Li on Zn's site in InGaZnO4 [P2/m] (Ga and Zn ordered in rows, charge -1, Cs symmetry) was studied in DFT (r2SCAN), where its mean distance from Li to 4 O neighbours (for the defect's Li) equals 1.981 Å and its net spin moment equals 0 μB.